{"compound": "hexagonal NiPt(112̄0) slab", "space_group": "No. 187", "system": "9.5 Å film", "method": "vdW-DF-cx", "WF [eV]": 4.9}
{"compound": "cubic MnS₂ (manganese disulfide)", "space_group": "No. 205", "system": "(001) surface, 11.0 Å film", "method": "DFT-LDA", "WF [eV]": 5.1}